DFT results

compound  case  functional  remark  isotropic O-17 hyperfine coupling of the atom with the most spin (charge state +3) [MHz]
O-deficient site (V_O) with added S close to the a-HfO₂/a-In₂O₃ interface  at a depth of 0.0 Å in amorphous HfO₂ from interface 1  HSE  one site in one model; its depth differs with its charge; this method missed its lab check  -79.4